DFT results

Q: What does r2SCAN+rVV10 give for a capacitor at V = 0 (film: wurtzite Al0.67Sc0.33N (0001), both electrodes: TiN (111) with Ti termination) (8 ML (cation planes), minority cation in zigzag chains, rocksalt TiN strained in-plane to the film, sharp interfaces, single domain, interfacial metal layer of the top electrode replaced by W, P pointing toward the top interface) (remark: not checked against measurements; the electrode is strained by up to 5.6%; an electrode reconstructed)?
A: The normalized out-of-plane polarization P/P_bulk in the middle of the film is 104 %.

Task: estimate the r2SCAN+rVV10 result for a shorted capacitor of polar (Pca21) Hf0.5Zr0.5O2 (111) between Ir(111) electrodes (6 cation planes thick, ordered alloy, fcc Ir strained to fit the film, abrupt single-domain model, polarization counted from cubic fluorite, with 1/2 O added and 1/2 H added for each outermost cation at its top interface, polarized away from the top interface) (remark: not checked against measurements).
Answer: normalized out-of-plane polarization P/P_bulk in the middle of the film 90 %

Task: estimate the r2SCAN+rVV10 result for a short-circuited Pt(111)/wurtzite AlN(0001)/Pt(111) capacitor (8 cation planes thick, fcc Pt strained to fit the film, abrupt single-domain model, with 1 N removed and 1 O added for each outermost cation at its top interface, polarized away from the top interface) (remark: not checked against measurements; an electrode reconstructed).
Answer: normalized out-of-plane polarization P/P_bulk in the middle of the film 101 %

Q: What does r2SCAN+rVV10 give for a capacitor at V = 0 (film: wurtzite AlN (0001), both electrodes: TiN (111) with Ti termination) (8 cation planes thick, rock-salt TiN strained to fit the film, abrupt single-domain model, with 1/3 N removed for each outermost cation at its top interface, polarized toward the top interface) (remark: not checked against measurements)?
A: The normalized out-of-plane polarization P/P_bulk in the middle of the film is 100 %.

Task: estimate the r2SCAN+rVV10 result for a shorted FeCAP made of (001)-oriented Pca21 HfO2 and W(110) electrodes (8 cation planes thick, bcc W strained to fit the film, abrupt single-domain model, polarization counted from cubic fluorite, with 1/2 O added and 1/2 H added for each outermost cation at its top interface, polarized toward the top interface) (remark: not checked against measurements).
Answer: normalized out-of-plane polarization P/P_bulk in the middle of the film 103 %

Task: estimate the r2SCAN+rVV10 result for a shorted FeCAP made of (111)-oriented Pca21 ZrO2 and Ru(0001) electrodes (6 cation planes thick, hcp Ru strained to fit the film, abrupt single-domain model, polarization counted from cubic fluorite, with 1/2 H added for each outermost cation at its top interface, polarized away from the top interface) (remark: not checked against measurements).
Answer: normalized out-of-plane polarization P/P_bulk in the middle of the film 109 %

Task: estimate the r2SCAN+rVV10 result for the Pd(111)/Al0.67Sc0.33N(0001)/Pt(111) capacitor, listed top to bottom, with wurtzite Al0.67Sc0.33N, short-circuited (8 cation planes thick, ordered alloy with zigzag chains of the rarer cation, fcc Pt and fcc Pd strained to fit the film, abrupt single-domain model, polarized away from the top interface) (remark: not checked against measurements).
Answer: normalized out-of-plane polarization P/P_bulk in the middle of the film 100 %

Q: What does r2SCAN+rVV10 give for a shorted capacitor of wurtzite Al0.67Sc0.33N (0001) on Ti-ended TiN(111) and under W(110) (8 cation planes thick, ordered alloy with zigzag chains of the rarer cation, rock-salt TiN and bcc W strained to fit the film, abrupt single-domain model, polarized away from the top interface) (remark: not checked against measurements; the bottom electrode is strained by up to 5.6%)?
A: The normalized out-of-plane polarization P/P_bulk in the middle of the film is 104 %.

Q: What does r2SCAN+rVV10 give for a shorted capacitor of wurtzite Zn0.67Mg0.33O (0001) between B-ended ZrB2(0001) electrodes (8 cation planes thick, ordered alloy with zigzag chains of the rarer cation, AlB2-type ZrB2 strained to fit the film, abrupt single-domain model) (remark: not checked against measurements; carriers spilled into the film in r2SCAN+rVV10, so barriers and fields reflect a pinned band edge, not the interface)?
A: The normalized out-of-plane polarization P/P_bulk in the middle of the film is 107 %.

Task: estimate the r2SCAN+rVV10 result for a shorted capacitor of polar (Pca21) HfO2 (001) between Ti-ended TiN(111) electrodes (8 cation planes thick, rock-salt TiN strained to fit the film, abrupt single-domain model, polarization counted from cubic fluorite, with 1 O removed for each outermost cation at its top interface, polarized toward the top interface) (remark: not checked against measurements).
Answer: normalized out-of-plane polarization P/P_bulk in the middle of the film 87 %

Q: What does r2SCAN+rVV10 give for a shorted capacitor of wurtzite GaN (0001) between V-ended VN(111) electrodes (8 cation planes thick, rock-salt VN strained to fit the film, single domain) (remark: not checked against measurements; an interface reacted; carriers spilled into the film in r2SCAN+rVV10, so barriers and fields reflect a pinned band edge, not the interface)?
A: The normalized out-of-plane polarization P/P_bulk in the middle of the film is 104 %.

Task: estimate the r2SCAN+rVV10 result for a shorted capacitor of polar (Pca21) Hf0.5Zr0.5O2 (001) between Ti-ended TiN(111) electrodes (8 cation planes thick, ordered alloy, rock-salt TiN strained to fit the film, abrupt single-domain model, polarization counted from cubic fluorite, with Al in place of the metal of the electrode's first plane at its top interface, polarized toward the top interface) (remark: not checked against measurements; the film became distorted at an interface).
Answer: normalized out-of-plane polarization P/P_bulk in the middle of the film 89 %

Q: What does r2SCAN+rVV10 give for a shorted capacitor of polar (Pca21) Hf0.5Zr0.5O2 (111) between Pt(111) electrodes (6 cation planes thick, ordered alloy, fcc Pt strained to fit the film, abrupt single-domain model, polarization counted from cubic fluorite, with 1 O added for each outermost cation at its top interface, polarized away from the top interface) (remark: not checked against measurements; an electrode reconstructed)?
A: The normalized out-of-plane polarization P/P_bulk in the middle of the film is 77 %.

Q: What does r2SCAN+rVV10 give for a shorted capacitor of polar (Pca21) Hf0.5Zr0.5O2 (001) on Ti-ended TiN(111) and under RuAl(110) (8 cation planes thick, ordered alloy, rock-salt TiN and CsCl-type RuAl strained to fit the film, abrupt single-domain model, polarization counted from cubic fluorite, polarized toward the top interface) (remark: not checked against measurements)?
A: The normalized out-of-plane polarization P/P_bulk in the middle of the film is 113 %.